With hybrid DFT (HSE06), we obtain for MoV (100) in Pmmn (9.2 Å thick film) a work function of 4.08 eV.

Calculations on Cs2F4O2Te (010) in C2/m (12.5 Å thick film) with SevenNet-l3i5 (machine-learned potential) yield a surface energy of 0.16 J/m2.

With MS0, we obtain for substitutional Br on the Te site (site 2 of 2) in scandium monotelluride in P6_3/mmc (substituted fraction x = 1/16) a substitution energy of 0.84 eV.

With hybrid DFT (HSE06), we obtain for AsTe2Tl in R3m an energy of formation of -0.11 eV/atom.

Calculations on substitutional N on the C site in CRu2YZn2 in P4/mmm (substituted fraction x = 1/4) with AM05 (remark: doubtful: it includes the strain energy of another functional's geometry) yield a substitution energy of -0.80 eV.

Calculations on a neutral interstitial H atom in Ag4CuIn in Cm (periodic cell with 36 atoms) with DFT (r2SCAN) yield a density of states within about 0.4 eV of the Fermi level of 0.253 states/eV per atom.

With PET-OMat-S (machine-learned potential), we obtain for Ag4Zn5 (100) in I4/mmm (4.1 Å thick film) a surface energy of 0.83 J/m2.

With DFT-PBEsol, we obtain for PtV2 (001) in I4/mmm (11.8 Å thick film) a surface energy of 3.49 J/m2.

Calculations on substitutional Cl on the F site (site 1 of 2) in F6In2Zr in C2/m (substituted fraction x = 1/18) with HISS yield a calculated widest gap near the Fermi level of 4.039 eV and a calculated gap between filled and empty levels of 4.039 eV.

With EAM (force field), we obtain for Al4Cu3 in R-3m a volume of 13.3 Å³/atom.

With DFT-PBEsol, we obtain for a neutral Ir antisite on the vanadium site in Ir3VY2 in R-3m (periodic cell with 24 atoms) a density of states within about 0.4 eV of the Fermi level of 0.669 states/eV per atom.

With hybrid DFT (HSE06), we obtain for a neutral Pb vacancy (site 2 of 2) in Cs3RbCd2Pb2 in Pm (32-atom cell, from the pure elements) (remark: doubtful: it includes the strain energy of another functional's geometry) a defect formation energy of 1.66 eV.

Calculations on Al3CuGa2Y3 (10-10) in P-62m (17.9 Å thick film) with hybrid DFT (HSE06) yield a work function of 3.23 eV.

With DFT (r2SCAN), we obtain for CrMo2Au12 in I4/m a net moment of 0.58 μB/atom.

Calculations on CoI2O6 (001) in P2_1 (9.3 Å thick film) with LDA+U yield an ionization energy of 5.66 eV.

Calculations on BPd6Zn2 (111) in Fm-3m (4.6 Å thick film) with DFT-PBEsol (remark: doubtful) yield a density of states within about 0.2 eV of the Fermi level of 0.476 states/eV per atom.